{"formula": "KNaZn2F6", "sg": "Fm-3m", "xc": "PBEsol", "remark": "doubtful: it includes the strain energy of another functional's geometry", "mixing energy relative to KZnF₃ and NaZnF₃ in the Pm-3m structure [meV/atom]": 1.580}